time-dependent r²SCAN gives Al2WN4 (Fd-3m) a main EELS peak energy (TDDFT) of 24.8 eV.
time-dependent LDA predicts that Tc3B4C (P-6m2) has a main EELS peak energy (TDDFT) of 27.7 eV.